When Sr<sub>2</sub>Al<sub>3</sub>Sn (space group R-3m) is calculated with DFT (PBEsol), the c<sub>33</sub> is 76.59 GPa, the c<sub>44</sub> is 38.20 GPa, the Drude plasma energy ħω_p averaged over directions is 4.601 eV, the basal-plane Drude plasma energy ħω_p is 4.546 eV, the free-carrier plasma energy in the c direction is 4.707 eV and the orientationally averaged ρλ figure of merit is 15.64 10⁻¹⁶ Ω m².
We ran PET-MAD-S 1.6 (machine-learned potential) on ordered In<sub>0.5</sub>Ga<sub>0.5</sub>P<sub>0.5</sub>Sb<sub>0.5</sub> (space group R3m) (at the lattice parameters of InGaAsSb) (remark: without LO-TO splitting) and found that its highest phonon wavenumber at q = 0 (without LO–TO splitting) is 326 cm^-1.
When TaVGe (space group Imma) is calculated with r2SCAN meta-GGA, the crystal density is 11.24 g cm⁻³, the nearest-neighbor distance averaged over all atoms is 2.631 Å, the length of lattice vector a is 4.942 Å, the b-axis length is 5.167 Å, the c lattice constant is 7.044 Å and the avg. NN distance at the Ge site (6 neighbors) is 2.534 Å.
When CaLi<sub>2</sub>In (space group Fm-3m) is calculated with DFT (PBEsol), the electrical resistivity at 300 K is 34.6 μΩ-cm.